{"compound": "Rb4U3O8(AsO4)2", "space_group": "P21/m, #11", "method": "DFT-r2SCAN", "per-atom electron population of the occupied As(4s) states": 0.5, "DOS-weighted average of E − E_VBM over occupied As 4s states [eV]": -7.94, "per-atom electron population of the occupied As(4p) states": 1.2, "DOS-weighted average of E − E_VBM over occupied As 4p states [eV]": -4.43, "per-atom electron population of the occupied O(2p) states": 4.7, "DOS-weighted average of E − E_VBM over occupied O 2p states [eV]": -2.18}
{"compound": "Ba2PdAu4Ge3", "space_group": "P-4m2", "method": "DFT-r2SCAN", "per-atom electron population of the occupied Ge(4s) states": 1.7, "mean energy of the filled germanium 4s states measured from the Fermi level [eV]": -8.37, "per-atom electron population of the occupied Ge(4p) states": 3.2, "mean energy of the filled germanium 4p states measured from the Fermi level [eV]": -2.95}
{"compound": "Pd3In2P", "space_group": "Cmcm, #63", "method": "DFT-r2SCAN", "per-atom electron population of the occupied P(3p) states": 3.5, "mean energy of the filled phosphorus 3p states measured from the Fermi level [eV]": -4.50}
{"compound": "Ca2Rh4GeSb3", "space_group": "P-4m2", "method": "DFT-r2SCAN", "per-atom electron population of the occupied Sb(5s) states": 1.6, "mean energy of the filled antimony 5s states measured from the Fermi level [eV]": -10.31, "per-atom electron population of the occupied Sb(5p) states": 3.5, "mean energy of the filled antimony 5p states measured from the Fermi level [eV]": -3.92}